DFT results

r²SCAN+rVV10 run on AlSiTe₃ (P3̄1m) finished: shear modulus = 18 GPa, Young's modulus = 46 GPa
DFT (r2SCAN) run on elpasolite Rb₂NaYF₆ finished: shear modulus = 22.8 GPa, Young's modulus = 58 GPa